formula & symmetry & case & theory & remark & result \\
\hline
MnCoSb(110) & Fm-3m, No. 225 & MnCoSb-terminated, with MnCoSb beneath & DFT-r2SCAN & - & avg. surface energy γs 1.32 J m-2; tensile surface stress averaged over both faces and all in-plane directions 0.7 N/m \\
MgSn2O5 & Cmcm, No. 63 & Li incorporated on the Mg sublattice (Li_Mg) & DD-RSH-CAM & further charges may be stable & (+1/−1) defect level above the top of the valence band 2.57 eV; (+1/−1) defect level below the bottom of the conduction band 2.65 eV \\
LiHo3Ge2O8F2 & C2/c, No. 15 & interstitial H (H_i), in the growth regime where the defect forms most readily & r²SCAN with HSE06 band edges & - & formation energy in the +1 charge state with the Fermi level at the valence band maximum -2.52 eV; formation energy in the 0 charge state with the Fermi level at the valence band maximum 2.56 eV; formation energy in the -1 charge state with the Fermi level at the valence band maximum 5.84 eV \\
zinc-blende GaAs & - & diffusion of Ga-site Si via Ga vacancies, doubly negative & RPA+ on r²SCAN's orbitals & r2SCAN's gap at that k-point is only 0.20 eV in one structure, and the RPA is unsure at small gaps; this method missed its lab check & 3D migration barrier 2.46 eV \\
cubic Sc2O3 & - & Mg–Mg defect pair (Mg_Sc–Mg_Sc) & DFT-HSE06 & the host may rearrange around Mg_Sc–Mg_Sc(+1) & spin magnetic moment in the +1 charge state 1 μB \\
ZnSiAsP & Cc & As on P's site, in the growth that favours it most & r²SCAN with HSE06 band edges & - & formation energy ΔEf with the Fermi level at the center of the bandgap 0.06 eV \\
Sm2OS2 & P21/c & (10-2) surface, ending in S over Sm, from the bulk band edges & DFT-HSE06 & 4f levels left out & ionization energy 6.06 eV \\
C10H8ClMnN3O2(100) & P-1, No. 2 & terminated by 2 H, with H beneath, from the bulk band edges & DFT-HSE06 & - & CBM depth below vacuum 2.18 eV \\